Computed values

Formula & Symmetry & Theory & Result & measured \\
\hline
LiCuFeSnS4 & I-4 & r2SCAN+U & density 3.74 g/cm³ & - \\
rubidium neodymium telluride (RbNdTe2) & R-3m & r2SCAN+rVV10 & density 5.18 g/cm³; energy above competing phases -133 meV/atom & - \\
barium bismuth mercury oxide (Ba2BiHgO6) & I4/m & r2SCAN meta-GGA & density 8.18 g/cm³; cohesive energy 4.05 eV/atom; states at Fermi level 0.317 per eV per atom & - \\
Cs2TeSe2 & Cmc21 & r2SCAN+rVV10 & density 4.76 g/cm³; energy above competing phases -58 meV/atom; cohesive energy 2.93 eV/atom & - \\
Ba2RuC18H18Cl6 & P-3 & r2SCAN+rVV10 & density 2.71 g/cm³; energy above competing phases 80 meV/atom; cohesive energy 4.94 eV/atom & - \\
barium aluminum silicide (BaAlSi) & P4/nmm & rev-vdW-DF2 & density 4.12 g/cm³; energy above competing phases 91 meV/atom; states at Fermi level 0.86 per eV per atom & - \\
scandium monotelluride & R-3m & r2SCAN+rVV10 & density 5.69 g/cm³; energy above competing phases 13 meV/atom; cohesive energy 4.71 eV/atom; states at Fermi level 0.72 per eV per atom & ScTe (hexagonal, P63/mmc): density = 5.65 g/cm³ (298 K) \\
bismuth indium sulfide (BiInS3) & P21/m & r2SCAN+rVV10 & density 5.62 g/cm³; energy above competing phases 29 meV/atom; cohesive energy 3.46 eV/atom & - \\
MoON & P-6m2 & r2SCAN meta-GGA & density 5.61 g/cm³; energy above competing phases 186 meV/atom; cohesive energy 5.51 eV/atom; states at Fermi level 0.37 per eV per atom & - \\
InSbS & C2/m & r2SCAN+rVV10 & density 5.05 g/cm³; energy above competing phases 57 meV/atom; cohesive energy 3.27 eV/atom & - \\
barium strontium molybdenum nitride (BaSr4MoN4) & P4/nbm & r2SCAN meta-GGA & density 4.13 g/cm³; energy above competing phases 71 meV/atom; cohesive energy 4.23 eV/atom; states at Fermi level 0.27 per eV per atom & - \\
Ag3AuGa4Te8 & P1 & r2SCAN+rVV10 & density 6.30 g/cm³; energy above competing phases 16 meV/atom; cohesive energy 3.12 eV/atom & - \\